First-principles data

| crystal | symmetry | system | functional | calculated E$_{LUMO}$ − E$_{HOMO}$ [eV] |
|---|---|---|---|---|
| BaSnNb2O8 | P-1 | neutral Nb vacancy, 36-atom cell | r²SCAN+D3(BJ) | 1.026 |
| wurtzite-derived Mg$_2$PN$_3$ | - | Mg-site Ir, 1 in every 12 substituted | PBEsol | 0.529 |
| 2H-WTe$_2$ | P6$_3$/mmc, #194 | W-site Ca, 1 in every 8 substituted | HSE06 | 0.000 |
| Bi$_2$Te | P$\bar{3}$m1, #164 | - | HSE06+D3(BJ) | 0.000 |